| formula | case | functional | remark | quadrupole coupling C_Q of ¹⁷O [MHz] | field-gradient asymmetry η |
|---|---|---|---|---|---|
| InGaZnO₄ (amorphous, low density, 5.24 g/cm³) | O atom (bonded to 1 In, 1 Ga and 1 Zn; 3.98 Å from the defect) at interstitial H (charge +1; as a hydroxyl; nearest metals Ga at 2.3 Å, Zn at 2.6 Å, In at 2.6 Å, Zn at 3.1 Å and Zn at 3.4 Å) | DFT (r2SCAN) | such values missed their lab check; a learned potential made the glass | 4.11 | 0.80 |